DFT results

Sc6PtTe2 in P-62m / DFT-r2SCAN / average DOS within approximately ±0.2 eV of the Fermi level 1.124 states/eV per atom
In4AgPd3Ba2 in C222, orthorhombic, neutral Pd-site vacancy (4-fold site), 30 atoms per supercell / r²SCAN+SOC / average DOS within approximately ±0.4 eV of the Fermi level 0.586 states/eV per atom
PtMnSe4 in C2/m, monoclinic, 2D sheet, 1-layer-thick film / PBEsol+DMFT (remark: not the ground state) / largest local d moment surviving at long times in the paramagnet 3.397 μB / highest instantaneous on-site magnetic moment of the d electrons 3.603 μB
CuFeTa4 in P4/mcc, tetragonal, Al on the Fe site, 1-in-4 replacement / WC (remark: doubtful: it includes the strain energy of another functional's geometry) / ΔE_sub 0.05 eV
SnZn5CaLi5 in Cm, monoclinic / DFT-PBEsol / enthalpy of formation -0.16 eV atom⁻¹
In6GaAs7 in Cm, P substituting for As (site 3 of 7), 1 in 21 / MACE-MPA-0 (machine-learned potential) / ΔE_sub -0.02 eV
Co2La6N in C2/m, monoclinic, (010) slab, 3.8 Å thick / WC (remark: doubtful: it includes the strain energy of another functional's geometry) / E_surf 1.03 J m-2
Pt2FeV in Pmmn, orthorhombic, (100) slab, 8.6 Å thick / BEEF-vdW (remark: doubtful) / calculated E_gap 0.00 eV
Au3VSe4 in P-43m, Sb substituting for Se, 1 in 16 / r²SCAN+D3(BJ)-ATM / ΔE_sub 0.81 eV
BaO6Cl2 in Fdd2, orthorhombic / SCAN+rVV10 / calculated E_gap 6.08 eV
Zr4ScN5 in I4/m, tetragonal, (110) slab, 5.1 Å thick / DFT-r2SCAN / E_surf 2.31 J m-2
AgScBaS2Se in Cmcm, orthorhombic, (110) slab, 3.8 Å thick / MS-B86bl / electron affinity χ 2.92 eV